First-principles data

According to DFT (PBEsol), ordered Si0.5Sn0.5 (P6_3mc) has an enthalpy of formation of 0.15 eV per atom.
According to hybrid DFT (HSE06), Ni4CuSn2Sb (I4/mmm) has an enthalpy of formation of 0.16 eV per atom.
At the r2SCAN+D3(BJ)-ATM level, octachloronaphthalene (P2_1/c) shows an enthalpy of formation of -0.09 eV per atom.
According to SCAN, VFe (Imma) (remark: doubtful: it includes the strain energy of another functional's geometry) has an enthalpy of formation of -0.12 eV per atom.
According to rVV10, C5H3Cl2N (Fmm2) has an enthalpy of formation of -0.13 eV per atom.
According to hybrid DFT (HSE06), MgPt4PdSb (P4/mmm) (remark: doubtful: it includes the strain energy of another functional's geometry) has an enthalpy of formation of -0.66 eV per atom.
At the PET-MAD-S 1.6 (machine-learned potential) level, Mg6RhPt5 (Cmmm) shows an enthalpy of formation of -0.86 eV per atom.
According to RPA@PBEsol, FePdNi (C2/m) (remark: doubtful: it includes the strain energy of another functional's geometry) has an enthalpy of formation of -0.14 eV per atom.
According to DFT (PBEsol), CaMg3Ge8O20 (Pm) has an enthalpy of formation of -2.08 eV per atom.
According to DFT (LDA), W3Se2Te4 (P-6m2) (remark: doubtful: it includes the strain energy of another functional's geometry) has an enthalpy of formation of -0.23 eV per atom.
According to PET-OMAD-S (machine-learned potential), Al5P2As2Sb (R3m) has an enthalpy of formation of -0.39 eV per atom.
At the DFT (PBEsol) level, Ag2Al2S2TeSe (P1) (P1 order with 58% unlike pairs) shows an enthalpy of formation of -0.51 eV per atom.
According to PET-OMat-S (machine-learned potential), Fe5Ni7 (C2/m) has an enthalpy of formation of -0.04 eV per atom.
At the DFT (r2SCAN) level, Ta3Ti3Ir2 (R32) shows an enthalpy of formation of -0.60 eV per atom.
According to mBEEF, Sn3HfSSe7 (Cm) (remark: doubtful: it includes the strain energy of another functional's geometry) has an enthalpy of formation of -0.58 eV per atom.
According to DFT (PBEsol), V2MoC2 (Cmc2_1) has an enthalpy of formation of -0.43 eV per atom.
According to rMS-RPBEl, Hf4AlC2Te (P-6m2) has an enthalpy of formation of -0.79 eV per atom.
At the DFT (r2SCAN) level, VMoNi4 (Pmmn) shows an enthalpy of formation of -0.14 eV per atom.
According to HSE06+D3(BJ), NbPt2S4Te2 (C2/m) (remark: doubtful: it includes the strain energy of another functional's geometry) has an enthalpy of formation of -0.44 eV per atom.
According to MS1, LaAuZnBi2 (P3m1) (remark: doubtful: it includes the strain energy of another functional's geometry) has an enthalpy of formation of -0.52 eV per atom.
According to DFT (PBEsol), Sr2Zr2N5 (P4/mmm) has an enthalpy of formation of -0.91 eV per atom.
According to DFT (r2SCAN), SrAg2Se2 (C2/c) has an enthalpy of formation of -0.98 eV per atom.
At the r2SCAN+SOC level, La8Al2Sb2SeS3 (C2/m) (remark: doubtful: it includes the strain energy of another functional's geometry) shows an enthalpy of formation of -1.58 eV per atom.
According to DFT (PBEsol), KNa2VO4 (I-42m) has an enthalpy of formation of -2.16 eV per atom.